oxygen interstitial close to the amorphous HfO2/amorphous InGaZn4O7 interface, within amorphous HfO2, 1.2 Å off interface 1, attached to 2 O in charge state q = +2, to 2 Hf and 1 Zn in charge state q = -2 by TASK (remark: one site in one model; a metastable level in HSE06; the glass itself may hold the carrier; its depth differs with its charge; the same calculation in HSE06 missed its lab check) → (+2/+1) charge transition level above the a-InGaZn4O7 VBM 0.50 eV
an O vacancy with added N near the interface of amorphous Al2O3 on amorphous InGaZn4O7, 0.2 Å into the amorphous Al2O3 from interface 1 by DFT-HSE06 (remark: one site in one model; this method missed its lab check) → (+1/-1) charge transition level above the a-InGaZn4O7 VBM 1.25 eV